Calculated properties

formula; system; theory; remark; result
CCHC adsorbed on Rh(111) with an C precoverage of 4.0 nm⁻²; supercell area of 1.01 nm²; optB88-vdW//rev-vdW-DF2; "the same calculation in rev-vdW-DF2 missed its lab check on clean surfaces; the layer rearranges into a higher form than its reference, and a lower one may exist"; "energy of formation from CH4(g) and H2(g) 4.53 eV; change in adsorption energy relative to the clean surface (positive = weaker binding) 0.52 eV"
CH3CH2O adsorbed on the Ir(111) surface; -; optB88-vdW//rev-vdW-DF2; the same calculation in rev-vdW-DF2 missed its lab check; ΔE_f (vs. CH4(g), H2O(g), H2(g)) 1.40 eV